Computed values

We ran DFT-LDA on monoclinic ordered Sc0.25In0.5Ga0.25N(010) (Cm) (8.0 Å thick film) and found that its work function is 4.68 eV.
We ran r²SCAN on substitutional silicon on the phosphorus site (next to 4 Al) in orthorhombic ordered In0.25Ga0.25Al0.5P (P2221) (1 of 16 replaced) and found that its lattice constant a is 5.593 Å, its lattice constant b is 11.22 Å, its lattice constant c is 5.573 Å, its mean distance from the doped site to its 4 nearest neighbours is 2.439 Å and its change in volume per atom is 0.856 %.
We ran r²SCAN on substitutional titanium on the indium site in tetragonal InAl2BN4 (P-42m) (1 of 8 replaced) and found that its net spin moment of the cell is 0.926 μB and its largest spin moment on one atom is 0.047 μB.
When monoclinic NiSe4S2F2 (Cm) is calculated with r2SCAN+rVV10, the hole mass (harmonic mean over directions) is 0.911 m_e.
We ran GGA-PBEsol on tetragonal Sr4SnP(101) (P4/mmm) (4.4 Å thick film) and found that its density of states within about 0.2 eV of the Fermi level is 0.752 states/eV per atom.
When monoclinic VSiO3(001) (C2/c) (9.9 Å thick film) is calculated with optPBE-vdW (remark: not the ground state), the largest spin moment on one atom is 2.559 μB.
When substitutional antimony on the sulfur site (site 3 of 3) in monoclinic ordered MgPbS1.5Se0.5 (Pm) (1 of 12 replaced) is calculated with HSE (remark: doubtful: it includes the strain energy of another functional's geometry), the substitution energy is 2.98 eV.
When substitutional silver on the iridium site in orthorhombic TiIr2Al8 (Immm) (1 of 6 replaced) is calculated with r²SCAN, the lattice constant a is 3.969 Å, the lattice constant b is 7.534 Å, the lattice constant c is 11.40 Å, the mean distance from the doped site to its 10 nearest neighbours is 2.716 Å and the change in volume per atom is 1.021 %.